L12 MnNi<sub>3</sub>, As incorporated on the Ni sublattice (As<sub>Ni</sub>), 1 in 24
functional: DFT (r2SCAN)
unit-cell parameter a: 3.562 angstrom
⟨d⟩ from the doped site to its 12 NNs: 2.550 angstrom
per-atom volume change ΔV/V<sub>0</sub>: 1.171 %

TiMnRhGe, (110) film, about 13 Å thick, with Sn for the outermost Ge
functional: DFT-PBEsol
workfunction: 4.35 eV

Fe<sub>2</sub>Co<sub>2</sub>PtNi (P-3m1), (10-10) facet, 3.5 Å film
functional: hybrid DFT (HSE06)
remark: doubtful: it includes the strain energy of another functional's geometry
surface formation energy: 2.09 J m⁻²

Sc<sub>3</sub>SiTe<sub>2</sub> (C2/m), P incorporated on the Te sublattice (P<sub>Te</sub>) (site 2 of 3), 1 in 12
functional: DFT-PBEsol
D(E) averaged from about 0.4 eV below to about 0.4 eV above E<sub>F</sub>: 0.361 states/eV per atom

In<sub>4</sub>NP<sub>2</sub>As (Pm), Se incorporated on the As sublattice (Se<sub>As</sub>), 1 in 4
functional: hybrid DFT (HSE06)
computed occupied-unoccupied gap: 0.000 eV

BeCuAgCl<sub>4</sub> (I-4)
functional: M06-SX
computed bandgap: 4.09 eV

Cs<sub>4</sub>KCuO<sub>2</sub>Se (P4/mmm), I incorporated on the Se sublattice (I<sub>Se</sub>), 1 in 4
functional: hybrid DFT (HSE06)
substitution energy E<sub>sub</sub>: 0.49 eV

Ba<sub>2</sub>SrReO<sub>6</sub> (R-3), neutral Ba vacancy (V<sub>Ba</sub>), 30-atom cell
functional: DFT (r2SCAN)
net spin magnetisation per cell: 0.933 μ_B
largest on-site spin moment: 0.293 μ_B

AlBN<sub>2</sub> (R3m), (11-20) facet, 5.7 Å film
functional: PET-OMAD-S (machine-learned potential)
surface formation energy: 0.91 J m⁻²

CoPdAu<sub>2</sub>Sn<sub>4</sub> (C2/m)
functional: DFT (r2SCAN)
unit-cell parameter a: 12.96 angstrom
lattice constant b: 4.154 angstrom
c-axis length: 7.234 angstrom
D<sub>calc</sub>: 10.58 g/cm³
mean nearest-neighbor separation: 2.645 angstrom
angle between the a and c axes of the conventional cell: 123.5 degrees

inverse Heusler Mn2CoGe (F-43m)
functional: DFT (r2SCAN)
D(E) averaged from about 0.4 eV below to about 0.4 eV above E<sub>F</sub>: 0.568 states/eV per atom
spin polarization near the Fermi level: -35.00 %
largest on-site spin moment: 3.853 μ_B

V<sub>5</sub>Sn (Cmmm), (100) facet, 8.7 Å film
functional: r2SCAN+D3(BJ)
D(E) averaged from about 0.2 eV below to about 0.2 eV above E<sub>F</sub>: 1.039 states/eV per atom